BaCd₂S₃ [Immm, orthorhombic], constrained to the BaSr₂S₃ lattice | DFT-PBEsol (remark: doubtful) | direction-averaged optical dielectric constant: 8.376 | directionally averaged long-wavelength refractive index: 2.894
ScRhNiZn [F-43m, cubic] | DFT-PBEsol | mean atomic volume: 14 Å^3/atom
InGa₃N₂As₂ [P3m1, trigonal] | PET-MAD-S 1.6 (machine-learned potential) | elastic modulus C44: 30.36 GPa | Voigt-Reuss-Hill Poisson ratio ν_VRH: 0.336 | empirical-model Hv: 5.012 GPa | polycrystalline longitudinal sound velocity: 4.771 km/s | polycrystalline shear wave velocity: 2.370 km/s | elastic Debye temperature θD: 304.3 K
BaSrCdAs₂ [Cmc2₁, orthorhombic], -1% (001) biaxial strain | DFT-HSE06 | computed direct gap Eg,dir: 1.208 eV | strain energy Es: 1.687 meV per atom | mean biaxial stress (tension positive): -0.889 GPa
SiSTe [R-3m], -1.5% biaxial strain in the (0001) plane | rVV10 (remark: without LO-TO splitting) | ω_max(Γ): 410 cm⁻¹
stannite Cu₂CdSiTe₄, uniaxial strain ∥ [100]: -2% | PET-MAD-S 1.6 (machine-learned potential) (remark: without LO-TO splitting) | ω_max(Γ): 346 cm⁻¹
Sc₃Pt₂ [P-3m1, trigonal] | AM05+SOC (remark: doubtful: it includes the strain energy of another functional's geometry) | formation energy from the elements: -1.0 eV atom⁻¹
RbKAuP [P2₁/m, monoclinic] | DFT-HSE06 | computed direct gap Eg,dir: 1.482 eV
TaV2N3 [P63mc] | DFT-PBEsol (remark: without LO-TO splitting) | ω_max(Γ): 720 cm⁻¹
CrSbF6 [R-3], +1.5% shear strain between [1-100] and [0001] | OFR2 | net magnetic moment μ: 0.4 μB per atom
HfSeH₂ [R-3m, rhombohedral], -3% (0001) biaxial strain | rVV10 | strain energy Es: 18.41 meV per atom | mean biaxial stress (tension positive): -7.903 GPa
K₃AlP₂ [Ibam, orthorhombic] | DFT-r2SCAN | lowest Γ-point phonon frequency excluding acoustic modes (imaginary reported as negative): 67.28 cm⁻¹
Li2AlGaS3Se [P1] | PET-OMat-S+D3(BJ) (machine-learned potential) | mean atomic volume: 20 Å^3/atom
KCuCl₂ [I-42d, tetragonal] | MS1 | mean atomic volume: 25 Å^3/atom
Cu₂Al₇ [P-31m, trigonal] | PET-OMat-S (machine-learned potential) | lowest Γ-point phonon frequency excluding acoustic modes (imaginary reported as negative): 106.5 cm⁻¹
L12 Mn₃Ge [Pm-3m, cubic], +2.4% strain along the [001] axis, no transverse cell relaxation | DFT-PBEsol (remark: without LO-TO splitting) | ω_max(Γ): 295 cm⁻¹